First-principles data

zinc-blende ZnSe in F-43m, Al on Zn's site next to a vacancy of Zn, charge -1, atom: Se with 1 Al at 2.35 Å and 2 Zn at 2.44 Å, 2.4 Å from the defect; HSE06 ΔSCF on r2SCAN geometries (remark: such values missed their lab check, which had only other elements); Se 3d core-electron binding energy shift (ΔCEBE) relative to the pristine lattice: -0.56 eV